At the r2SCAN level, Ga5InP3Sb3 (P3m1, No. 156) (-2% (11-20) biaxial strain) shows an E_strain of 8.868 meV/atom and an average in-plane stress (tensile positive) of -2.837 GPa.
According to PBEsol, CdMg4S6Zn (C2/m, No. 12) has a formation energy of -1.17 eV per atom.
At the SevenNet-l3i5 (machine-learned potential) level, AgAlMgTe3 (Cm, No. 8) shows a formation energy of -0.53 eV per atom.
According to r2SCAN, BaNiO2S2Sr2 (P1, No. 1) has a computed band gap of 1.19 eV.
At the TM level, AgAuCu4 (F-43m, No. 216) (with the lattice vectors of AuCu4In) shows a near-Fermi-level density of states (DOS, window half-width ≈ 0.2 eV) of 0.335 states/eV per atom.
At the HSE06 level, Au5Ru (Cmmm, No. 65) (remark: doubtful: the cell isn't fully relaxed) shows a wavenumber of the lowest-lying optical phonon at the Brillouin zone centre (negative if imaginary) of 64.34 cm⁻¹.
According to PBEsol, AlCdGa2La (I-4m2, No. 119) has a basal-plane ρλ of 20.59 10⁻¹⁶ Ω m², a ρλ along the c-axis of 13.71 10⁻¹⁶ Ω m², a Poisson's ratio (Voigt–Reuss–Hill average) of 0.271, a polycrystalline longitudinal sound velocity of 4.427 km/s, a vt (polycrystal) of 2.479 km/s and an elastic-constant Debye temperature TD of 299.0 K.
According to HSEsol, Sc8Zr2LiZn (I4/mmm) has a near-Fermi-level density of states (DOS, window half-width ≈ 0.4 eV) of 0.869 states/eV per atom.
According to SevenNet-0 (machine-learned potential), AlAs6In5 (R3, No. 146) has a wavenumber of the lowest-lying optical phonon at the Brillouin zone centre (negative if imaginary) of 50.18 cm⁻¹.
At the AM05 level, Al3GaGe4Mn4 (I4mm, No. 107) shows a near-Fermi-level density of states (DOS, window half-width ≈ 0.4 eV) of 0.594 states/eV per atom, a spin polarization ratio near the Fermi energy of -41.70 % and a max. atomic spin moment ms of 1.680 μ_B.
At the rVV10 level, Y4AsP2Se (P2/m) (+1.5% biaxial strain in the (001) plane) shows a cell volume per atom of 24.4 A^3/atom.
According to r2SCAN, sinoite (disilicon dinitride oxide) (+4.5% (001) biaxial strain) has a maximum first-shell bond length around silicon of 1.771 angstrom and a strain component in the direction normal to (001) of -1.675 %.
At the r2SCAN+rVV10 level, CuV2O4 (Fd-3m) (remark: not the ground state) shows a computed band gap of 0.00 eV.
According to PBEsol, Ge2Ta2WZr (I4mm, No. 107) has a cell volume per atom of 17.2 A^3/atom.
According to r2SCAN+D3(BJ), AsF3 (arsenic trifluoride) (Ama2, No. 40) has a cell volume per atom of 16.5 A^3/atom.
At the PBEsol level, MgSnHg2S4 (I-42m) (remark: doubtful: the cell is unstable against strain in DFT) shows a c11 of 63.37 GPa, a c12 of 52.61 GPa, a c13 of 46.88 GPa, a c33 of 55.63 GPa and a c44 of -13.01 GPa.